First-principles data

[r²SCAN+rVV10] HgPbS [P3m1]: theoretical minimum direct energy gap = 1.333 eV
[evGW@r²SCAN] cubic SiC2N4 [Pn-3m], +3.6% (111) biaxial strain, out-of-plane dimension fixed (remark: doubtful: the step to a band edge, which was taken from another method's bands, may not hold here): theoretical minimum direct energy gap = 7.234 eV
[HSE06+D3] hexagonal BI3 [P63/m], pressure: 8 GPa: theoretical minimum direct energy gap = 2.591 eV, G_VRH = 23.11 GPa, Young's modulus E in the Hill approximation = 58.84 GPa, C11 = 88.62 GPa, C12 = 24.90 GPa, C13 = 24.53 GPa
[HSE06] chalcopyrite AgInS2: theoretical minimum direct energy gap = 1.495 eV; vs experimental value: band gap = 1.9 eV (chalcopyrite, 298 K, low-temperature form)